DFT results

Task: estimate the PBE0-D3(BJ)/SMD//B3LYP-D4 result for acid hydrolysis of the Al–O bond in the Al$_2$O$_3$ cluster model AlF$_2$(H$_2$O)-OAl(OH)$_2$(H$_2$O) by aqueous H$_3$O⁺ (3 additional explicit water molecules, 1 M etchant, hydrolysis) (remark: this method missed its lab check; the change with temperature is unreliable; the metal has fewer neighbors than in many solids, so may react far more easily than its film; the metal may hold too few waters; ωB97M-V's barriers on metals are below measured ones; forms with a further bridge, which can be much lower, were left out).
Answer: decadic logarithm of the Eyring–Polanyi rate per bond in s⁻¹ at 80 °C with etchant at 1 mol dm⁻³ 7.7 and decadic logarithm of the Eyring–Polanyi rate per bond in s⁻¹ at 160 °C with etchant at 1 mol dm⁻³ 8.7

Q: What does optB88-vdW//rev-vdW-DF2 give for the net deposition reaction ZrCl$_4$ (g) + 4⁄3 Si$_3$H$_8$ (g) -> ZrSi$_2$ (s) + 2 SiCl$_2$ (g) + 16⁄3 H$_2$ (g) (remark: this method missed its lab check, putting depositions too far uphill)?
A: The electronic reaction energy ΔE$_r$ is 2.89 eV, the Gibbs reaction energy at 200 °C, all gases at 1 bar each is 0.00 eV, the Gibbs reaction energy at 300 °C, all gases at 1 bar each is -0.53 eV and the Gibbs reaction energy at 400 °C, all gases at 1 bar each is -1.07 eV.

Q: What does PBEsol ΔSCF on r²SCAN+rVV10 geometries give for a C atom (in C2H5Zn; bonded to 2 H, C and Zn) of the adsorbed product of the step ZnEt2 → ZnEt* + Et* on uncovered (111) face of nickel (surface concentration Γ = 1.20 nm⁻²) (remark: its lab check passed, but had no case like this; the product may have lower forms)?
A: The BE(C 1s) relative to the Fermi edge with single-line experimental calibration is 283.21 eV.

Q: What does r²SCAN+rVV10 give for a free-standing Hf$_{0.5}$Zr$_{0.5}$O$_2$ slab (parent phase: monoclinic P21/c, orientation: (110), cation layers: 8) (Hf planes alternating with Zr planes, each surface with 3 excess O bound as peroxo species per 38 Å² cell) (remark: not checked against measurements)?
A: The (d_1,2 − d$_{bulk}$)/d$_{bulk}$ for cation planes numbered from the face with higher E$_{vac}$ is -2.9 %, the (d_2,3 − d$_{bulk}$)/d$_{bulk}$ for cation planes numbered from the face with higher E$_{vac}$ is 0.5 %, the (d_3,4 − d$_{bulk}$)/d$_{bulk}$ for cation planes numbered from the face with higher E$_{vac}$ is 1.1 %, the (d_4,5 − d$_{bulk}$)/d$_{bulk}$ for cation planes numbered from the face with higher E$_{vac}$ is 0.0 %, the (d_5,6 − d$_{bulk}$)/d$_{bulk}$ for cation planes numbered from the face with higher E$_{vac}$ is -0.4 % and the (d_6,7 − d$_{bulk}$)/d$_{bulk}$ for cation planes numbered from the face with higher E$_{vac}$ is 2.6 %.

Q: What does PW6B95-D3(BJ)//ωB97X-D3(BJ) give for the reactant complex of the gas-phase abstraction Zr(N(CH3)2)4 + CH3 → Zr(CH3NCH2)(N(CH3)2)3 + CH4 (doublet) (remark: not checked against measurements)?
A: The enthalpy at 298 K with respect to the infinitely separated reactants is -11.5 kJ mol⁻¹.

Task: estimate the RPBE//rev-vdW-DF2 result for bond scission in SiCl$_2$N(CH$_3$)$_2$* to give N(CH$_3$)$_2$* and SiCl$_2$* on NiSi(010) with a mixed Ni–Si termination (axis convention b < a < c).
Answer: intrinsic activation energy of the surface step, from the adsorbed reactant 0.57 eV

Task: estimate the r²SCAN ΔSCF on r²SCAN+rVV10 geometries result for a C atom (bonded to 3 H and N; C-N 1.47 Å; one of 9 alike) of intact adsorbed Ta(NMe2)5 on bare monoclinic ZrO2(-111) (coverage 0.75 per nm²) (remark: its lab check passed, but had no case like this; partly dissociated, with a bond stretched by over 18%).
Answer: C 1s core-level binding energy (CLBE, from the surface's pre-adsorption vacuum level, aligned to one measured peak) 290.31 eV

Task: estimate the r²SCAN+rVV10 result for Hf$_{0.5}$Zr$_{0.5}$O$_2$ + 12.5 at.% Eu (cation basis), orthorhombic Pbca, antipolar, with 3.12% of O sites empty to balance the dopant charge (zero stress, one Hf$_{14}$Zr$_{14}$Eu$_4$O$_{62}$ special quasirandom structure (SQS)) (remark: not checked against measurements).
Answer: ΔE relative to the polar Pca2_1 phase -1.5 meV per formula unit